When an O vacancy with 2 La occupying the place of 2 neighboring Hf in the interfacial region of amorphous HfO₂ on amorphous SiO₂ (5.5 Å into the a-HfO₂ from interface 1) is calculated with HISS (remark: one site in one model; shallow levels aren't counted; includes a wider rearrangement of the stack), the equilibrium charge state for E_F = E_VBM of a-HfO₂ is 0.00 e and the defect charge state with the Fermi level at the conduction band edge of amorphous HfO₂ is -2 e.